Compound; Space group; Case; Functional; Calculated electronic band gap [eV]
Ti₃HfSi₄; Pmmm, No. 47; pressure: 7.5 GPa; DFT (r2SCAN); 0.00
AgLiSiSe₃; Cc, No. 9; pressure: 6 GPa; PBE+D3(BJ); 0.44
Ti₄Cu₃O₁₂; Im-3, No. 204; -; r²SCAN+rVV10; 0.00
KClF₂; R-3m, No. 166; -; PBE0@PBE; 6.06